| Formula | Space group | Case | Functional | Remark | Result |
|---|---|---|---|---|---|
| 4H-silicon carbide | - | interstitial oxygen next to a phosphorus-on-carbon substitution, in its lowest form at each charge | DD-r2SCAN | not checked against measurements | lowest of the three principal elastic dipole components, charge -1, Fermi level pinned to the VBM (positive = lattice dilation) 29.5 eV; elastic dipole tensor, middle principal component, q = -1, E_F at VBM, positive if the defect expands the lattice 31.0 eV; largest principal value of the elastic dipole tensor in charge state -1 with the Fermi level at the VBM (positive for lattice expansion) 36.3 eV |
| alpha-quartz silica | P3_221 | nitrogen-on-oxygen substitution, in its lowest form at each charge | r2SCAN meta-GGA | the supercell may bias an open shell's anisotropy; not checked against measurements | lowest principal elastic dipole moment at charge 0 (positive sign: defect expands the lattice) -0.1 eV; middle principal value of the elastic dipole tensor P_ij at q = 0 (positive = expands the crystal) 0.3 eV; highest principal component of the elastic dipole tensor, P_max (charge state 0, positive for expansion of the host) 1.9 eV |
| diamond cubic Si | Fd-3m | Au on Si's site, in its lowest form at each charge | DD-r2SCAN | the spin is unsure | lowest of the three principal elastic dipole components, charge -1, Fermi level pinned to the VBM (positive = lattice dilation) -8.0 eV; elastic dipole tensor, middle principal component, q = -1, E_F at VBM, positive if the defect expands the lattice 5.9 eV; largest principal value of the elastic dipole tensor in charge state -1 with the Fermi level at the VBM (positive for lattice expansion) 5.9 eV |
| wurtzite gallium nitride | P6_3mc | boron-on-gallium substitution next to a boron-on-gallium substitution, in its lowest form at each charge | DD-r2SCAN | not checked against measurements | lowest of the three principal elastic dipole components, charge +1, Fermi level pinned to the VBM (positive = lattice dilation) -31.1 eV; elastic dipole tensor, middle principal component, q = +1, E_F at VBM, positive if the defect expands the lattice -27.1 eV; largest principal value of the elastic dipole tensor in charge state +1 with the Fermi level at the VBM (positive for lattice expansion) -14.0 eV |
| ferroelectric orthorhombic hafnium oxide | - | silicon-on-hafnium substitution next to a magnesium-on-hafnium substitution, in its lowest form at each charge | HSE06 hybrid DFT | not checked against measurements | lowest of the three principal elastic dipole components, charge -2, Fermi level pinned to the VBM (positive = lattice dilation) -10.0 eV; elastic dipole tensor, middle principal component, q = -2, E_F at VBM, positive if the defect expands the lattice -4.0 eV; largest principal value of the elastic dipole tensor in charge state -2 with the Fermi level at the VBM (positive for lattice expansion) 6.6 eV |
| wurtzite aluminum nitride | - | phosphorus-on-aluminum substitution, in its lowest form at each charge | DD-r2SCAN | not checked against measurements | lowest of the three principal elastic dipole components, charge +2, Fermi level pinned to the VBM (positive = lattice dilation) -13.4 eV; elastic dipole tensor, middle principal component, q = +2, E_F at VBM, positive if the defect expands the lattice -13.4 eV; largest principal value of the elastic dipole tensor in charge state +2 with the Fermi level at the VBM (positive for lattice expansion) 6.2 eV |
| β-gallium oxide | C2/m | scandium-on-gallium substitution, in its lowest form at each charge | DD-r2SCAN | not checked against measurements | lowest principal elastic dipole moment at charge 0 (positive sign: defect expands the lattice) 6.9 eV; middle principal value of the elastic dipole tensor P_ij at q = 0 (positive = expands the crystal) 7.9 eV; highest principal component of the elastic dipole tensor, P_max (charge state 0, positive for expansion of the host) 8.6 eV |
| InGaZnO4 (IGZO) | P2/m | zinc-on-gallium antisite next to a lithium-on-zinc substitution, with its cations ordered, in its lowest form at each charge | HSE06 hybrid DFT | the supercell may bias an open shell's anisotropy; not checked against measurements | lowest of the three principal elastic dipole components, charge -1, Fermi level pinned to the VBM (positive = lattice dilation) 0.3 eV; elastic dipole tensor, middle principal component, q = -1, E_F at VBM, positive if the defect expands the lattice 2.5 eV; largest principal value of the elastic dipole tensor in charge state -1 with the Fermi level at the VBM (positive for lattice expansion) 3.0 eV |
| theta-alumina | - | interstitial hydrogen next to a magnesium-on-aluminum substitution, in its lowest form at each charge | HSE06 hybrid DFT | the pair may not be bound; not checked against measurements | lowest of the three principal elastic dipole components, charge -2, Fermi level pinned to the VBM (positive = lattice dilation) 12.2 eV; elastic dipole tensor, middle principal component, q = -2, E_F at VBM, positive if the defect expands the lattice 13.1 eV; largest principal value of the elastic dipole tensor in charge state -2 with the Fermi level at the VBM (positive for lattice expansion) 18.0 eV |
| m-zirconia | - | interstitial fluorine next to a fluorine-on-oxygen substitution, in its lowest form at each charge | DD-r2SCAN | the supercell may bias an open shell's anisotropy; not checked against measurements | lowest of the three principal elastic dipole components, charge +1, Fermi level pinned to the VBM (positive = lattice dilation) -0.7 eV; elastic dipole tensor, middle principal component, q = +1, E_F at VBM, positive if the defect expands the lattice 3.7 eV; largest principal value of the elastic dipole tensor in charge state +1 with the Fermi level at the VBM (positive for lattice expansion) 8.2 eV |